Computed values

AgZnGa [P3m1] was studied in PBEsol, where its DOS within ~0.2 eV of E_F equals 0.318 states/eV per atom and its Fermi velocity averaged over the Fermi surface equals 10.15 10⁵ m/s.
Within r²SCAN+SOC, the (110) CoTa surface [Cmcm] (slab thickness = 12.7 Å) is found to have a DOS within ~0.2 eV of E_F of 0.988 states/eV per atom.
Within optPBE-vdW, the (10-10) Sn3Ni surface [P63/m] (slab thickness = 12.2 Å) is found to have a DOS within ~0.2 eV of E_F of 0.441 states/eV per atom.
Within vdW-DF-cx, AgPt4 [C2/m] is found to have a DOS within ~0.2 eV of E_F of 1.428 states/eV per atom.